| crystal | space group | case | theory | shortest Bi–As separation, defect charge +2 [Å] | Bi dopant offset from the lattice site at q = +2 [Å] | shortest Bi–Sb separation, defect charge 0 [Å] | Bi dopant offset from the lattice site at q = 0 [Å] |
|---|---|---|---|---|---|---|---|
| cubic Al$_4$AsSb$_3$ | P-43m, cubic | substitutional Bi impurity at the Al site, an ordered alloy | HSE06 | 2.74 | 0.07 | 2.92 | 0.08 |